Calculated properties

At the r2SCAN level, ScTa2Mn9 (space group R-3m) shows a per-atom electron population of the occupied Sc(3d) states of 2.0, a centroid of the occupied Sc 3d PDOS (EF = 0) of -1.73 eV, a per-atom electron population of the occupied Ta(5d) states of 4.2, a centroid of the occupied Ta 5d PDOS (EF = 0) of -2.13 eV, a per-atom electron population of the occupied Mn(3d) states of 5.7 and a centroid of the occupied Mn 3d PDOS (EF = 0) of -2.89 eV. According to r2SCAN, Nb2RuPdSn2 (space group I-42d) has a per-atom electron population of the occupied Nb(4d) states of 4.1, an occupied Nb 4d band centre relative to the VBM of -1.85 eV, a per-atom electron population of the occupied Ru(4d) states of 7.4, an occupied Ru 4d band centre relative to the VBM of -2.24 eV, a per-atom electron population of the occupied Pd(4d) states of 9.1 and an occupied Pd 4d band centre relative to the VBM of -4.01 eV.